compound  symmetry  method  remark  E_f [eV atom⁻¹]
strontium scandium sulfide (SrSc2S4)  No. 63  rMS-RPBEl  doubtful: it includes the strain energy of another functional's geometry  -1.98